We ran MACE-MPA-0+D3(BJ) (machine-learned potential) on In₃GaAs₂P₂ (space group P-4m2) and found that its volume is 25.7 Å³ per atom.